MACE-MPA-0 (machine-learned potential) run on Al5Pd4Co (space group P4/mmm, No. 123) finished: formation enthalpy = -0.8 eV atom⁻¹
GGA-PBEsol run on Pt3Te8 (space group R-3, No. 148), (0001) slab, 10.8 Å film finished: density of states within about 0.2 eV of the Fermi energy = 0.401 states/eV per atom
PET-OMat-S (machine-learned potential) run on Sr3V2O8 (space group C2) finished: lowest optical phonon frequency at Γ (imaginary shown as negative) = -74.09 cm⁻¹
GGA-PBEsol run on Si8C7Ge (space group F-43m, No. 216), neutral C self-interstitial (C_i), 64-atom cell (remark: doubtful: the moment doesn't fit the electron count, so bands are partly filled on this k-mesh) finished: net μ_spin per cell = 1.756 μ_B, largest atomic spin magnetic moment = 0.247 μ_B
GGA-PBEsol run on Y2Ag2Sn (space group P4/mbm), (100) surface, 7.6 Å film finished: surface formation energy = 1.2 J/m²
HISS run on Sn2Au3Sr (space group C2/m, No. 12) finished: density of states within about 0.4 eV of the Fermi energy = 0.253 states/eV per atom
r²SCAN run on InZnLa6 (space group I4/mmm, No. 139), (1 0 0) slab, 7.9 Å film finished: average nearest-neighbor distance = 3.294 Å, vertical distance between the film's topmost and bottommost nuclei = 5.719 Å, shortest interatomic distance = 3.182 Å
rVV10 run on Mo3WSe3Te5 (space group P1, No. 1), neutral Se vacancy (V_Se) (site 3 of 3), 24-atom cell, from the pure elements (remark: doubtful: it relaxed to a cell whose proportions differ from the given one's by over 8%) finished: E_f = 3.1 eV